Calculated properties

At the r2SCAN+rVV10 level, C42H18F8O4 [P-1] shows a mean Bader effective charge QB of C of 0.20 e, a mean Bader effective charge QB of H of 0.09 e, a mean Bader effective charge QB of O of -1.16 e and a mean Bader effective charge QB of F of -0.67 e.

According to DFT (r2SCAN), Sc2Pd2Sn [R-3m] has a mean Bader effective charge QB of Sc of 1.49 e, a mean Bader effective charge QB of Pd of -1.22 e and a mean Bader effective charge QB of Sn of -0.53 e.

At the r2SCAN+rVV10 level, Cu2WTe4 [P-42m] shows a mean Bader effective charge QB of Cu of 0.15 e, a mean Bader effective charge QB of W of 0.88 e and a mean Bader effective charge QB of Te of -0.29 e.

At the DFT (r2SCAN) level, Sc2HfAs2 [P4/mbm] shows a mean Bader effective charge QB of Sc of 1.47 e, a mean Bader effective charge QB of Hf of 0.72 e and a mean Bader effective charge QB of As of -1.83 e.

According to r2SCAN+rVV10, CsSn2Br5 [I4/mcm] has a mean Bader effective charge QB of Cs of 0.84 e, a mean Bader effective charge QB of Sn of 1.19 e and a mean Bader effective charge QB of Br of -0.64 e.

According to r2SCAN+U, MnPdTeO6 [P-31c] has a mean Bader effective charge QB of Mn of 1.67 e, a mean Bader effective charge QB of Pd of 1.51 e, a mean Bader effective charge QB of Te of 3.37 e and a mean Bader effective charge QB of O of -1.09 e.

At the DFT (r2SCAN) level, YAu4In [P4/mmm] shows a mean Bader effective charge QB of Y of 1.83 e, a mean Bader effective charge QB of Au of -0.67 e and a mean Bader effective charge QB of In of 0.85 e.

According to DFT (r2SCAN), Sc2Cr4In3C3 [C2/c] has a mean Bader effective charge QB of Sc of 1.61 e, a mean Bader effective charge QB of Cr of 0.96 e, a mean Bader effective charge QB of In of -0.58 e and a mean Bader effective charge QB of C of -1.78 e.

At the DFT (r2SCAN) level, Sr2Ag4AlSn3 [P-4m2] shows a mean Bader effective charge QB of Sr of 1.41 e, a mean Bader effective charge QB of Ag of -0.70 e, a mean Bader effective charge QB of Al of 0.69 e and a mean Bader effective charge QB of Sn of -0.23 e.

According to DFT (r2SCAN), BaAu6Sn8 [R-3] has a mean Bader effective charge QB of Ba of 1.31 e, a mean Bader effective charge QB of Au of -0.95 e and a mean Bader effective charge QB of Sn of 0.55 e.

At the DFT (r2SCAN) level, Ca2Ni2Si [Immm] shows a mean Bader effective charge QB of Ca of 1.31 e, a mean Bader effective charge QB of Ni of -1.00 e and a mean Bader effective charge QB of Si of -0.61 e.

At the DFT (r2SCAN) level, Ba8Rh3Ag2 [C2/m] shows a mean Bader effective charge QB of Ba of 0.96 e, a mean Bader effective charge QB of Rh of -1.74 e and a mean Bader effective charge QB of Ag of -1.19 e.